Calculations on C2H2* dissociation to 2 CH* on the Si termination of Mo3Si(110), precovered with 11.8 N per nm² (slab cell with a surface area of 1.35 nm²) with rev-vdW-DF2 (remark: not checked against measurements; the surface itself rearranges; the layer rearranges into a higher form than its reference, and a lower one may exist; the layer has a lower arrangement that the search missed; may include a further rebuilding of the surface) yield a reaction energy E_rxn, non-interacting separate adsorbates of -0.66 eV. Calculations on a C atom (bonded to H, 2 C and Ru, and to Mo of the surface) of intact adsorbed Ru(EtCp)2 on bare Mo(110) slab (coverage = 0.89/nm2) with r²SCAN+rVV10 (remark: partly dissociated, with a bond stretched by over 18%) yield an internuclear distance of the carbon-hydrogen bond of 1.09 Å, a shortest C-C bond distance of 1.51 Å, a longest C–C bond length of 1.55 Å, an internuclear distance of the carbon-ruthenium bond of 2.23 Å, a distance from adsorbate C to the bonded surface Mo atom of 2.23 Å and a height h above the top non-H atom of the adsorbate-free slab of 2.3 Å. Calculations on the reaction (CH3)3CNH2* → CH3C(CH2)(CH3)NH2* + H* on Ru(0001) precovered with 11.8 F per nm² (1.02 nm² cell) with harmonic transition-state theory on optB88-vdW//rev-vdW-DF2 (remark: the same calculation in rev-vdW-DF2 missed its lab check on clean surfaces' barriers; the barrier may be too high, as the path starts above the reactants' lowest state; may be too fast, as any rise to the separated fragments isn't counted) yield a base-10 logarithm of the forward reaction rate constant in s⁻¹ at 200 °C of -2.7, a base-10 logarithm of the forward reaction rate constant in s⁻¹ at 300 °C of -0.2 and a base-10 logarithm of the forward reaction rate constant in s⁻¹ at 400 °C of 1.6. With LAK on r²SCAN geometries, we obtain for an In atom (bonded to 5 O; 2.77 Å from the defect) at interstitial H (charge +1; as a hydroxyl; nearest metals Ga at 2.2 Å, Ga at 2.5 Å, In at 2.7 Å, In at 2.8 Å and Ga at 2.8 Å) in a-In-Ga-O (cation ratio In:Ga = 2:1) (remark: such values missed their lab check, which had only other elements; a learned potential made the glass; the sign means little, as η is near 1) a ¹¹⁵In nuclear quadrupole coupling constant (C_Q) of -198 MHz.